Calculated properties

We ran r2SCAN meta-GGA on Ti at the Σ5 (310)[001] symmetric tilt grain boundary of Cu (fcc) (taking the place of copper atoms, 4.95 solute atoms per square nanometre) and found that its minimum Ti-Cu distance is 2.63 angstrom, its Q_Bader of solute Ti is 1.48 e and its grain boundary expansion relative to the clean boundary, measured along the boundary normal is 0.15 angstrom.